Within r2SCAN, tetragonal WCoCuAl (P4mm) (-1% uniaxial strain along [100]) is found to have an electronic density of states near the Fermi level (within about 0.2 eV) of 0.504 states/eV per atom, an average electron speed at the Fermi level of 4.022 10⁵ m/s, an elastic strain energy of 0.926 meV per atom and a uniaxial stress (tension positive) of -2.257 GPa.
Within PBEsol, trigonal MgZnO$_2$ (P3m1) (P3m1 order with 33% unlike pairs) is found to have a volume of 11.9 Å3/atom.
Within PBE, tetragonal SrCaCu$_2$O$_4$ (I4/mmm) (-0.5% biaxial strain in the (001) plane) is found to have an electronic density of states near the Fermi level (within about 0.2 eV) of 0.187 states/eV per atom and an elastic strain energy of 1.064 meV per atom.
Within PET-OMat-S (machine-learned potential), monoclinic PdNi$_3$Ge$_2$Si$_2$ (Pm) (-1% uniaxial strain along [100]) is found to have an elastic strain energy of 0.382 meV per atom and a uniaxial stress (tension positive) of -0.889 GPa.